GeSi5 (space group #164), [0001] axis strained uniaxially by -2% | GGA-PBEsol (remark: without LO-TO splitting) | highest optical phonon frequency at Γ 513 cm^-1
C18Br6 (space group Fdd2), at 3 GPa | rVV10 (remark: without LO-TO splitting) | highest optical phonon frequency at Γ 2165 cm^-1
Na2Cu2CaBi2 (space group #166) | GGA-PBEsol (remark: without LO-TO splitting) | highest optical phonon frequency at Γ 191 cm^-1
SrOsF6 (space group R-3m) | r²SCAN (remark: without LO-TO splitting) | highest optical phonon frequency at Γ 648 cm^-1